Computed values

- BaPtGa2 in R-3m, Y substituting for Ba, 1 in 8: r2SCAN+SOC density of states within about 0.4 eV of the Fermi level 0.618 states/eV per atom